- ilmenite-type LiNbO3 in R-3, Pd substituting for Li, 1 in 8: WC calculated gap between filled and empty levels 0.000 eV
- ordered In0.75Ga0.25P0.5As0.5 in R3m, rhombohedral, point defect Si_P (site 4 of 4), sublattice concentration 1/12: r2SCAN meta-GGA calculated gap between filled and empty levels 0.000 eV
- Ti3Al in P63/mmc, hexagonal, point defect Li_Ti, sublattice concentration 1/18: BEEF-vdW calculated gap between filled and empty levels 0.000 eV
- ordered RbMg0.5Cd0.5F3 in Fm-3m, cubic, point defect Cu_Cd, sublattice concentration 1/4: r2SCAN+D4 calculated gap between filled and empty levels 1.081 eV
- Ti3InN in R-3m, rhombohedral, point defect W_Ti, sublattice concentration 1/21: GGA-PBEsol calculated gap between filled and empty levels 0.000 eV
- Cd3Hg3SeTe5 in P3m1, trigonal, point defect Zn_Hg (next to 1 Se and 3 Te), x_Zn = 16.7%: r2SCAN meta-GGA calculated gap between filled and empty levels 0.000 eV
- TiSn4S5Se5 in P3m1, trigonal, point defect Br_Se (site 3 of 5), sublattice concentration 1/15: r2SCAN meta-GGA calculated gap between filled and empty levels 0.000 eV
- monoclinic LaVO4, point defect Cd_V, sublattice concentration 1/4: r2SCAN+D3(BJ)-ATM calculated gap between filled and empty levels 0.879 eV
- SrRu2O6 in P-31m, trigonal, point defect Ir_Ru, sublattice concentration 1/6: DFT-LDA calculated gap between filled and empty levels 0.000 eV
- NaH4AsO5 in P21/m, monoclinic, point defect N_O (next to 1 As and 3 H), x_N = 10%: HISS calculated gap between filled and empty levels 3.613 eV, net spin moment of the cell 1 μB, largest spin moment on one atom 0.595 μB
- In6GaAs7 in I-4m2: r2SCAN meta-GGA calculated gap between filled and empty levels 0.121 eV
- In3P2As in Pm, monoclinic, neutral point defect In_i, 24 atoms per supercell: HSE06 hybrid DFT calculated gap between filled and empty levels 0.000 eV
- cubic SrTiO3 in Pm-3m, cubic, point defect Gd_Sr, sublattice concentration 1/8: r2SCAN meta-GGA calculated gap between filled and empty levels 0.000 eV
- ordered In0.5Ga0.5P0.25Sb0.75 in P3m1, trigonal, neutral point defect v_P, 32 atoms per supercell: r2SCAN meta-GGA calculated gap between filled and empty levels 0.000 eV
- wurtzite-stannite Cu2CdGeS4 in Pmn21, orthorhombic, point defect Bi_Cd, sublattice concentration 1/4: HISS calculated gap between filled and empty levels 1.218 eV, net spin moment of the cell 1 μB, largest spin moment on one atom 0.330 μB
- KNaEuNbO5 in P4/nmm: HSE06 hybrid DFT calculated gap between filled and empty levels 3.567 eV, largest spin moment on one atom 6.005 μB